{"formula": "gas-phase reaction of TaBr5 with HN(CH3)2 to form Ta(N(CH3)2)Br4 by proton transfer and HBr elimination", "xc": "transition-state theory with Eckart tunneling on ωB97M-V//ωB97X-D3(BJ)", "remark": "this method missed its lab check on rates; part of the path wasn't followed, so the barrier may be higher", "high-pressure-limit log₁₀(reaction efficiency per collision) at 100 °C": -10.5, "high-pressure-limit log₁₀(reaction efficiency per collision) at 200 °C": -9.6, "high-pressure-limit log₁₀(reaction efficiency per collision) at 300 °C": -9.0, "high-pressure-limit log₁₀(reaction efficiency per collision) at 400 °C": -8.5}
{"formula": "gas-phase reaction Hf(CH3O)(MeCp)2(CH3) + cyclo[OSiH2OSiH2] → Hf(OSiH2OSiH2(cyclo[C(CH3)CHCHCHCH]))(CH3O)(MeCp)(CH3)", "case": "second reactant: a molecular model of a siloxane ring of two Si; surface modeled: silica", "xc": "transition-state theory with Eckart tunneling on ωB97M-V//ωB97X-D3(BJ)", "remark": "not checked against measurements", "high-pressure-limit log₁₀(reaction efficiency per collision) at 100 °C": -15.3, "high-pressure-limit log₁₀(reaction efficiency per collision) at 200 °C": -13.3, "high-pressure-limit log₁₀(reaction efficiency per collision) at 300 °C": -12.0, "high-pressure-limit log₁₀(reaction efficiency per collision) at 400 °C": -11.1}
{"formula": "the gas-phase ligand exchange Ir(acac)(CO)2 + TiCl4 → IrCl(CO)2 + Ti(acac)Cl3", "case": "acac: acetylacetonate", "xc": "transition-state theory with Eckart tunneling on ωB97M-V//ωB97X-D3(BJ)", "remark": "not checked against measurements", "high-pressure-limit log₁₀(reaction efficiency per collision) at 100 °C": -8.2, "high-pressure-limit log₁₀(reaction efficiency per collision) at 200 °C": -7.7, "high-pressure-limit log₁₀(reaction efficiency per collision) at 300 °C": -7.3, "high-pressure-limit log₁₀(reaction efficiency per collision) at 400 °C": -7.1}
{"formula": "the gas-phase ligand exchange B(CH2CH3)2(CH3) + Zn(C2H5)2 → B(CH2CH3)3 + Zn(C2H5)(CH3)", "xc": "transition-state theory with Eckart tunneling on ωB97M-V//ωB97X-D3(BJ)", "remark": "not checked against measurements", "high-pressure-limit log₁₀(reaction efficiency per collision) at 100 °C": -9.9, "high-pressure-limit log₁₀(reaction efficiency per collision) at 200 °C": -9.4, "high-pressure-limit log₁₀(reaction efficiency per collision) at 300 °C": -9.0, "high-pressure-limit log₁₀(reaction efficiency per collision) at 400 °C": -8.7}
{"formula": "insertion channel of the gas-phase SiCl2 + SiH(CH3)3 reaction leading to CH3Si(CH3)2SiHCl2", "xc": "transition-state theory with Eckart tunneling on ωB97M-V//ωB97X-D3(BJ)", "remark": "this method missed its lab check on rates; may be far slower at low pressure", "high-pressure-limit log₁₀(reaction efficiency per collision) at 100 °C": -13.3, "high-pressure-limit log₁₀(reaction efficiency per collision) at 200 °C": -11.6, "high-pressure-limit log₁₀(reaction efficiency per collision) at 300 °C": -10.5, "high-pressure-limit log₁₀(reaction efficiency per collision) at 400 °C": -9.7}
{"formula": "the gas-phase ligand exchange CoCl2 + SiH2I2 → CoClI + SiH2ClI", "xc": "transition-state theory with Eckart tunneling on ωB97M-V//ωB97X-D3(BJ)", "remark": "not checked against measurements", "high-pressure-limit log₁₀(reaction efficiency per collision) at 100 °C": -6.9, "high-pressure-limit log₁₀(reaction efficiency per collision) at 200 °C": -6.5, "high-pressure-limit log₁₀(reaction efficiency per collision) at 300 °C": -6.1, "high-pressure-limit log₁₀(reaction efficiency per collision) at 400 °C": -5.9}
{"formula": "the gas-phase protolysis SiHCl3 + (CH3)3CNH2 → SiHCl2NHC(CH3)3 + HCl", "xc": "transition-state theory with Eckart tunneling on ωB97M-V//ωB97X-D3(BJ)", "remark": "this method missed its lab check on rates", "high-pressure-limit log₁₀(reaction efficiency per collision) at 100 °C": -10.3, "high-pressure-limit log₁₀(reaction efficiency per collision) at 200 °C": -9.5, "high-pressure-limit log₁₀(reaction efficiency per collision) at 300 °C": -8.9, "high-pressure-limit log₁₀(reaction efficiency per collision) at 400 °C": -8.5}
{"formula": "the gas-phase ligand exchange RhF6 + TiCl4 → RhClF5 + TiCl3F", "xc": "transition-state theory with Eckart tunneling on ωB97M-V//ωB97X-D3(BJ)", "remark": "not checked against measurements; in ωB97M-V at 300 °C it's limited by collisions, so only an upper bound; overstated, as the saddle lies below the reactants; the pair may be trapped as a complex", "high-pressure-limit log₁₀(reaction efficiency per collision) at 100 °C": 0.0, "high-pressure-limit log₁₀(reaction efficiency per collision) at 200 °C": 0.0, "high-pressure-limit log₁₀(reaction efficiency per collision) at 300 °C": 0.0, "high-pressure-limit log₁₀(reaction efficiency per collision) at 400 °C": 0.0}
{"formula": "gas-phase reaction SiH2ClF + HF → SiH2F2 + HCl", "xc": "transition-state theory with Eckart tunneling on ωB97M-V//ωB97X-D3(BJ)", "remark": "this method missed its lab check on rates", "high-pressure-limit log₁₀(reaction efficiency per collision) at 100 °C": -16.5, "high-pressure-limit log₁₀(reaction efficiency per collision) at 200 °C": -13.9, "high-pressure-limit log₁₀(reaction efficiency per collision) at 300 °C": -12.1, "high-pressure-limit log₁₀(reaction efficiency per collision) at 400 °C": -10.9}
{"formula": "the gas-phase oxidative addition NiCl2 + CH4 → NiH(CH3)Cl2", "xc": "transition-state theory with Eckart tunneling on ωB97M-V//ωB97X-D3(BJ)", "remark": "this method missed its lab check on rates; needs a change of spin, so may be far slower; may be far slower at low pressure; a path in another spin may be far faster", "log10 of the per-collision reaction probability at 100 °C for the triplet pathway in the high-pressure limit": -40.8, "log10 of the per-collision reaction probability at 200 °C for the triplet pathway in the high-pressure limit": -32.3, "log10 of the per-collision reaction probability at 300 °C for the triplet pathway in the high-pressure limit": -26.8, "log10 of the per-collision reaction probability at 400 °C for the triplet pathway in the high-pressure limit": -22.8}
{"formula": "ligand-exchange pathway from BBr3 + GeH4 to BHBr2 + GeH3Br in the gas phase", "xc": "transition-state theory with Eckart tunneling on ωB97M-V//ωB97X-D3(BJ)", "remark": "not checked against measurements", "high-pressure-limit log₁₀(reaction efficiency per collision) at 100 °C": -16.4, "high-pressure-limit log₁₀(reaction efficiency per collision) at 200 °C": -13.7, "high-pressure-limit log₁₀(reaction efficiency per collision) at 300 °C": -12.0, "high-pressure-limit log₁₀(reaction efficiency per collision) at 400 °C": -10.7}
{"formula": "ligand-exchange pathway from SiF4 + BBr3 to SiBrF3 + BBr2F in the gas phase", "xc": "transition-state theory with Eckart tunneling on ωB97M-V//ωB97X-D3(BJ)", "remark": "not checked against measurements", "high-pressure-limit log₁₀(reaction efficiency per collision) at 100 °C": -20.2, "high-pressure-limit log₁₀(reaction efficiency per collision) at 200 °C": -17.0, "high-pressure-limit log₁₀(reaction efficiency per collision) at 300 °C": -14.8, "high-pressure-limit log₁₀(reaction efficiency per collision) at 400 °C": -13.3}
{"formula": "gas-phase silylation Pt(CH3)2(1,5-C8H12) + SiHCl3 → Pt(SiCl3)(CH3)(1,5-C8H12) + CH4", "case": "cod: 1,5-cyclooctadiene", "xc": "transition-state theory with Eckart tunneling on ωB97M-V//ωB97X-D3(BJ)", "remark": "not checked against measurements", "high-pressure-limit log₁₀(reaction efficiency per collision) at 100 °C": -14.6, "high-pressure-limit log₁₀(reaction efficiency per collision) at 200 °C": -12.9, "high-pressure-limit log₁₀(reaction efficiency per collision) at 300 °C": -11.9, "high-pressure-limit log₁₀(reaction efficiency per collision) at 400 °C": -11.1}
{"formula": "ligand-exchange pathway from RuF5 + SiCl4 to RuClF4 + SiCl3F in the gas phase", "xc": "transition-state theory with Eckart tunneling on ωB97M-V//ωB97X-D3(BJ)", "remark": "not checked against measurements; overstated, as the saddle lies below the reactants", "high-pressure-limit log₁₀(reaction efficiency per collision) at 100 °C": -1.2, "high-pressure-limit log₁₀(reaction efficiency per collision) at 200 °C": -2.1, "high-pressure-limit log₁₀(reaction efficiency per collision) at 300 °C": -2.7, "high-pressure-limit log₁₀(reaction efficiency per collision) at 400 °C": -3.1}
{"formula": "the gas-phase ligand exchange Ti(N(CH3)2)4 + Al(CH3)2Cl → Ti(N(CH3)2)3Cl + Al(N(CH3)2)(CH3)2", "xc": "transition-state theory with Eckart tunneling on ωB97M-V//ωB97X-D3(BJ)", "remark": "not checked against measurements; a lower saddle may exist; overstated, as the saddle lies below the reactants", "high-pressure-limit log₁₀(reaction efficiency per collision) at 100 °C": 0.0, "high-pressure-limit log₁₀(reaction efficiency per collision) at 200 °C": -0.1, "high-pressure-limit log₁₀(reaction efficiency per collision) at 300 °C": -0.9, "high-pressure-limit log₁₀(reaction efficiency per collision) at 400 °C": -1.8}
{"formula": "gas-phase abstraction reaction of O atoms with Ta(CH3)3Cl2 to give Ta(CH2)(CH3)2Cl2 and OH", "xc": "transition-state theory with Eckart tunneling on ωB97M-V//ωB97X-D3(BJ)", "remark": "not checked against measurements; in ωB97M-V at 300 °C it's limited by collisions, so only an upper bound; overstated, as the saddle lies below the reactants; the pair may be trapped as a complex", "high-pressure-limit log₁₀(reaction efficiency per collision) at 100 °C": 0.0, "high-pressure-limit log₁₀(reaction efficiency per collision) at 200 °C": 0.0, "high-pressure-limit log₁₀(reaction efficiency per collision) at 300 °C": 0.0, "high-pressure-limit log₁₀(reaction efficiency per collision) at 400 °C": 0.0}
{"formula": "oxidative addition Pt(CH3)2(CO)(g) + N2H4(g) → Pt(CH3)2(NH2)2(CO)(g)", "xc": "transition-state theory with Eckart tunneling on ωB97M-V//ωB97X-D3(BJ)", "remark": "this method missed its lab check on rates; spin-contaminated; may be far slower at low pressure", "high-pressure-limit log₁₀(reaction efficiency per collision) at 100 °C": -25.6, "high-pressure-limit log₁₀(reaction efficiency per collision) at 200 °C": -21.4, "high-pressure-limit log₁₀(reaction efficiency per collision) at 300 °C": -18.5, "high-pressure-limit log₁₀(reaction efficiency per collision) at 400 °C": -16.5}
{"formula": "gas-phase addition MoO2(acac)2 + BH3 → MoH(O)(BH2O)(acac)2", "case": "acac: acetylacetonate", "xc": "transition-state theory with Eckart tunneling on ωB97M-V//ωB97X-D3(BJ)", "remark": "not checked against measurements; overstated, as the saddle lies below the reactants; may be far slower at low pressure", "high-pressure-limit log₁₀(reaction efficiency per collision) at 100 °C": -0.4, "high-pressure-limit log₁₀(reaction efficiency per collision) at 200 °C": -1.1, "high-pressure-limit log₁₀(reaction efficiency per collision) at 300 °C": -1.7, "high-pressure-limit log₁₀(reaction efficiency per collision) at 400 °C": -2.1}
{"formula": "the gas-phase protolysis TaClF4 + HCl → TaCl2F3 + HF", "xc": "transition-state theory with Eckart tunneling on ωB97M-V//ωB97X-D3(BJ)", "remark": "this method missed its lab check on rates", "high-pressure-limit log₁₀(reaction efficiency per collision) at 100 °C": -7.3, "high-pressure-limit log₁₀(reaction efficiency per collision) at 200 °C": -6.7, "high-pressure-limit log₁₀(reaction efficiency per collision) at 300 °C": -6.2, "high-pressure-limit log₁₀(reaction efficiency per collision) at 400 °C": -5.9}
{"formula": "ligand-exchange pathway from Ti(CH3)Cl3 + SiH2I2 to TiCl3I + SiH2ICH3 in the gas phase", "xc": "transition-state theory with Eckart tunneling on ωB97M-V//ωB97X-D3(BJ)", "remark": "not checked against measurements", "high-pressure-limit log₁₀(reaction efficiency per collision) at 100 °C": -24.1, "high-pressure-limit log₁₀(reaction efficiency per collision) at 200 °C": -20.5, "high-pressure-limit log₁₀(reaction efficiency per collision) at 300 °C": -18.2, "high-pressure-limit log₁₀(reaction efficiency per collision) at 400 °C": -16.5}
{"formula": "the gas-phase abstraction Ta(CH3)3Cl2 + CH3 → Ta(CH2)(CH3)2Cl2 + CH4", "xc": "transition-state theory with Eckart tunneling on ωB97M-V//ωB97X-D3(BJ)", "remark": "not checked against measurements", "high-pressure-limit log₁₀(reaction efficiency per collision) at 100 °C": -8.0, "high-pressure-limit log₁₀(reaction efficiency per collision) at 200 °C": -7.2, "high-pressure-limit log₁₀(reaction efficiency per collision) at 300 °C": -6.6, "high-pressure-limit log₁₀(reaction efficiency per collision) at 400 °C": -6.1}
{"formula": "gas-phase abstraction Ni(Me-amd)2 + OH → Ni(CH3NC(CH2)NCH3)(Me-amd) + H2O", "case": "Me-amd: N,N'-dimethylacetamidinate", "xc": "transition-state theory with Eckart tunneling on ωB97M-V//ωB97X-D3(BJ)", "remark": "not checked against measurements; overstated, as the saddle lies below the reactants", "high-pressure-limit log₁₀(reaction efficiency per collision) at 100 °C": 0.0, "high-pressure-limit log₁₀(reaction efficiency per collision) at 200 °C": -0.1, "high-pressure-limit log₁₀(reaction efficiency per collision) at 300 °C": -0.4, "high-pressure-limit log₁₀(reaction efficiency per collision) at 400 °C": -0.9}
{"formula": "ligand-exchange pathway from SiBr4 + SiH2I2 to SiBr3I + SiH2BrI in the gas phase", "xc": "transition-state theory with Eckart tunneling on ωB97M-V//ωB97X-D3(BJ)", "remark": "not checked against measurements", "high-pressure-limit log₁₀(reaction efficiency per collision) at 100 °C": -30.4, "high-pressure-limit log₁₀(reaction efficiency per collision) at 200 °C": -25.2, "high-pressure-limit log₁₀(reaction efficiency per collision) at 300 °C": -21.8, "high-pressure-limit log₁₀(reaction efficiency per collision) at 400 °C": -19.4}
{"formula": "the gas-phase insertion RuCl2(CO)3 + SiCl2 → Ru(SiCl3)Cl(CO)3", "xc": "transition-state theory with Eckart tunneling on ωB97M-V//ωB97X-D3(BJ) (ωB97X-V for some structures)", "remark": "this method missed its lab check on rates; in ωB97M-V at 300 °C it's limited by collisions, so only an upper bound; overstated, as the saddle lies below the reactants; may be far slower at low pressure", "high-pressure-limit log₁₀(reaction efficiency per collision) at 100 °C": 0.0, "high-pressure-limit log₁₀(reaction efficiency per collision) at 200 °C": 0.0, "high-pressure-limit log₁₀(reaction efficiency per collision) at 300 °C": 0.0, "high-pressure-limit log₁₀(reaction efficiency per collision) at 400 °C": 0.0}
{"formula": "ligand-exchange pathway from NiCl2 + SiH(CH3)3 to NiHCl + SiCl(CH3)3 in the gas phase", "xc": "transition-state theory with Eckart tunneling on ωB97M-V//ωB97X-D3(BJ)", "remark": "not checked against measurements", "high-pressure-limit log₁₀(reaction efficiency per collision) at 100 °C": -9.0, "high-pressure-limit log₁₀(reaction efficiency per collision) at 200 °C": -8.0, "high-pressure-limit log₁₀(reaction efficiency per collision) at 300 °C": -7.4, "high-pressure-limit log₁₀(reaction efficiency per collision) at 400 °C": -6.9}
{"formula": "reaction of RuOF4 with SiHCl3 to form RuO(SiCl3)F3 and HF in the gas phase", "xc": "transition-state theory with Eckart tunneling on ωB97M-V//ωB97X-D3(BJ)", "remark": "not checked against measurements", "high-pressure-limit log₁₀(reaction efficiency per collision) at 100 °C": -24.9, "high-pressure-limit log₁₀(reaction efficiency per collision) at 200 °C": -20.8, "high-pressure-limit log₁₀(reaction efficiency per collision) at 300 °C": -18.1, "high-pressure-limit log₁₀(reaction efficiency per collision) at 400 °C": -16.2}
{"formula": "the gas-phase reaction Al(CH3CH(CH3)O)(CH3)2 + SiF(OSiH3)3 → Al(CH3CH(CH3)O)(CH3)F + Si(CH3)(OSiH3)3", "case": "second reactant: a molecular model of a fluoride; surface modeled: silica", "xc": "transition-state theory with Eckart tunneling on ωB97M-V//ωB97X-D3(BJ)", "remark": "not checked against measurements; a lower saddle may exist", "high-pressure-limit log₁₀(reaction efficiency per collision) at 100 °C": -15.5, "high-pressure-limit log₁₀(reaction efficiency per collision) at 200 °C": -14.1, "high-pressure-limit log₁₀(reaction efficiency per collision) at 300 °C": -13.1, "high-pressure-limit log₁₀(reaction efficiency per collision) at 400 °C": -12.4}
{"formula": "the gas-phase abstraction SiH(CH3)3 + NH2 → SiH(CH2)(CH3)2 + NH3", "xc": "transition-state theory with Eckart tunneling on ωB97M-V//ωB97X-D3(BJ)", "high-pressure-limit log₁₀(reaction efficiency per collision) at 100 °C": -7.7, "high-pressure-limit log₁₀(reaction efficiency per collision) at 200 °C": -7.0, "high-pressure-limit log₁₀(reaction efficiency per collision) at 300 °C": -6.5, "high-pressure-limit log₁₀(reaction efficiency per collision) at 400 °C": -6.2}
{"formula": "insertion channel of the gas-phase SiF2 + Pt(CH3)2(CO)2 reaction leading to Pt(SiF2CH3)(CH3)(CO)2", "xc": "transition-state theory with Eckart tunneling on ωB97M-V//ωB97X-D3(BJ)", "remark": "this method missed its lab check on rates; may be far slower at low pressure", "high-pressure-limit log₁₀(reaction efficiency per collision) at 100 °C": -8.3, "high-pressure-limit log₁₀(reaction efficiency per collision) at 200 °C": -7.8, "high-pressure-limit log₁₀(reaction efficiency per collision) at 300 °C": -7.4, "high-pressure-limit log₁₀(reaction efficiency per collision) at 400 °C": -7.1}
{"formula": "gas-phase reaction Hf(CH3O)2(NH2)2 + NH3 → Hf(CH3O)(NH2)3 + CH3OH", "xc": "transition-state theory with Eckart tunneling on ωB97M-V//ωB97X-D3(BJ)", "remark": "this method missed its lab check on rates", "high-pressure-limit log₁₀(reaction efficiency per collision) at 100 °C": -9.9, "high-pressure-limit log₁₀(reaction efficiency per collision) at 200 °C": -8.1, "high-pressure-limit log₁₀(reaction efficiency per collision) at 300 °C": -7.4, "high-pressure-limit log₁₀(reaction efficiency per collision) at 400 °C": -6.9}
{"formula": "the gas-phase oxidative addition Pt(CH3)2(CO) + H2O → PtH(CH3)2(OH)(CO)", "xc": "transition-state theory with Eckart tunneling on ωB97M-V//ωB97X-D3(BJ)", "remark": "this method missed its lab check on rates; may be far slower at low pressure", "high-pressure-limit log₁₀(reaction efficiency per collision) at 100 °C": -19.8, "high-pressure-limit log₁₀(reaction efficiency per collision) at 200 °C": -16.5, "high-pressure-limit log₁₀(reaction efficiency per collision) at 300 °C": -14.4, "high-pressure-limit log₁₀(reaction efficiency per collision) at 400 °C": -12.8}
{"formula": "ligand-exchange pathway from GaH(C2H5)2 + SiH4 to GaH2(C2H5) + SiH3CH2CH3 in the gas phase", "xc": "transition-state theory with Eckart tunneling on ωB97M-V//ωB97X-D3(BJ)", "remark": "not checked against measurements", "high-pressure-limit log₁₀(reaction efficiency per collision) at 100 °C": -21.0, "high-pressure-limit log₁₀(reaction efficiency per collision) at 200 °C": -17.6, "high-pressure-limit log₁₀(reaction efficiency per collision) at 300 °C": -15.4, "high-pressure-limit log₁₀(reaction efficiency per collision) at 400 °C": -13.8}